First-principles data

crystal; symmetry; case; lab value; theory; result
KZn4(BO3)3; P2/c; on the r2SCAN structure; -; LAK; computed energy band gap 3.41 eV
tetragonal KO2; -; -; a = 5.72 Å (C11a type, tetragonal, face-centred tetragonal cell setting); r2SCAN; "lattice constant a 3.896 angstrom; c 6.724 angstrom"